- alpha-Al2O3 in R-3c, P on Al's site, net spin 1 μB at charge +1 and 0 μB at charge 0: HSE06 hybrid DFT (remark: one charge is never the lowest (negative U); such values missed their lab check) emission width at 0 K (electron capture at charge +1) 0.89 eV, emission width at 0 K (hole capture at charge 0) 0.80 eV
- magnesium and hafnium co-doped AlN, hexagonal BN-like polymorph with planarity enforced, 16.7% and 16.7% of cation sites respectively, 0 GPa, Al$_{32}$Mg$_8$Hf$_8$N$_{48}$ quasirandom supercell, single configuration: r2SCAN meta-GGA (remark: not checked against measurements) lattice constant a 3.416 Å, lattice constant c 4.286 Å
- amorphous HfO$_2$ capacitor with TiN(001) electrodes, Ti atom (bonded to 1 O at 1.89 Å and 6 N at 2.07 to 2.33 Å; bonded to the added O; 2.1 Å into the electrode from the electrode's outer plane) at interstitial O (3.2 Å into the electrode from the electrode's outer plane) in a stack: PBEsol ΔSCF on r²SCAN geometries (remark: atoms' shifts narrowly missed their lab check; one small model of the interface; the stack has a lower, rebuilt form) core-level Ti 2p3/2 binding energy (from the Fermi level, calibrated to one measured line) 455.74 eV, core-level Ti 2p binding-energy shift (relative to the mean line inside the electrode without the defect) 0.13 eV, initial-state part of the Ti 2p shift (relative to the mean line inside the electrode without the defect) 0.10 eV, final-state (screening) part of the Ti 2p shift (relative to the mean line inside the electrode without the defect) 0.03 eV
- amorphous In-Ga-Zn oxide (In:Ga:Zn = 2:2:1), O atom (bonded to 1 In and 2 Ga at 1.83 to 2.14 Å), defect-free, quenched sample 7: LAK on r²SCAN geometries (remark: such values missed their lab check; a learned potential made the glass; the sign means little, as η is near 1) quadrupole coupling C_Q of ¹⁷O -4.77 MHz
- the reaction HI* + O* → OH* + I* on Ni/Si-terminated NiSi(010) (axes b < a < c): harmonic transition-state theory on RPBE//rev-vdW-DF2 log10 of the backward rate constant in s⁻¹ (300 °C, per site at unit coverages) 2.7
- a-HfO$_2$-coated a-In$_2$O$_3$, added N atom (bonded to 1 H at 1.02 Å, 1 O at 1.40 Å and 2 In at 2.13 to 2.16 Å; 1.1 Å into the amorphous In2O3 from the interface) at an O vacancy with added NH (charge +2; 1.3 Å into the amorphous In2O3 from the interface) in a stack: HSE06 ΔSCF (remark: atoms' shifts narrowly missed their lab check; one small model of the interface; includes a wider rearrangement of the stack) core-level N 1s binding energy (from the valence band maximum of amorphous In2O3, calibrated to one measured line) 397.27 eV
- gas-phase ligand exchange SiHCl3 + Al(N(CH3)2)3 → SiHCl2N(CH3)2 + Al(N(CH3)2)2Cl: PBE0-D3(BJ)//ωB97X-D3(BJ) (remark: not checked against measurements) reaction enthalpy at 298 K -67.2 kJ/mol
- one Ni atom on free-standing monolayer 1H-WS2 with two neighbouring S vacancies in the upper face, at the transition state for passing through: r²SCAN+rVV10 deformation energy of the sheet 4.61 eV
- polar orthorhombic ZrO$_2$ with Sn substituting for 25% of the cations, 0 GPa, Zr$_{24}$Sn$_8$O$_{64}$ quasirandom supercell, single configuration: DFT-LDA (remark: not checked against measurements) calculated band gap (counting any defect levels) 3.3 eV
- monoclinic P21/c ZrO$_2$ with 6.25% Si substitution on the cation sublattice and 1.56% uncompensated vacancies on the O sublattice, 0 GPa, Zr$_{30}$Si$_2$O$_{63}$ quasirandom supercell, single configuration: r2SCAN meta-GGA (remark: not checked against measurements) mean static permittivity (at fixed strain) 19.6, mean optical permittivity 4.84, lowest principal static permittivity (at fixed strain) 16.7, middle principal static permittivity (at fixed strain) 20.0, highest principal static permittivity (at fixed strain) 22.2
- Hf$_{0.5}$Zr$_{0.5}$O$_2$ (monoclinic, P21/c), polar-phase (001) in-plane lattice, ε$_∥$ = -3%, this phase in its lowest-energy epitaxial orientation, single quasirandom Hf$_{16}$Zr$_{16}$O$_{64}$ supercell: r²SCAN+rVV10 mean Born effective charge of Hf 5.20 e, mean Born effective charge of Zr 5.28 e, mean Born effective charge of O -2.62 e
- silicon-I, H–Sn defect pair (H$_{\mathrm{i}}$–Sn$_{\mathrm{Si}}$), charge -1, C3v symmetry, atom: the defect's H, with 1 Si as neighbours: r2SCAN meta-GGA on-site force constant (stiffest axis, with all other atoms held) 7.00 eV/Å², on-site force constant (middle axis, with all other atoms held) 2.18 eV/Å², on-site force constant (softest axis, with all other atoms held) 2.17 eV/Å², harmonic zero-point energy with H less that with D 52 meV
- fcc rhodium, Rh-vacancy-assisted migration of Rh-site Zn, path: the lowest for long-range travel: RPBE migration barrier 1.59 eV
- gas-phase dissociative electron attachment e⁻ + HfCl2(NMe2) → HfCl(NMe2)⁻ + Cl: B2GP-PLYP-D3(BJ)//ωB97X-D3(BJ) (remark: not checked against measurements) thermochemical threshold energy at 0 K 4.65 eV
- gaseous Fe(CO), name: carbonyliron: binary-encounter-Bethe (BEB) theory on Hartree-Fock orbitals with an ωB97M-V threshold (remark: not checked against measurements; Hartree-Fock's electronic state may differ from DFT's; a ground state's spin is unsure) peak total electron-impact ionization cross section 6.69 Å², electron energy at the peak of the ionization cross section 76 eV
- HBr on clean β-Ga$_2$O$_3$(010), molecularly adsorbed at 0.73 per nm²: rev-vdW-DF2//r²SCAN+rVV10 (remark: not checked against measurements; the surface is metastable, as it has a lower form; at best metastable, as a reacted form is lower in r2SCAN+rVV10) adsorption energy (negative if bound) -0.62 eV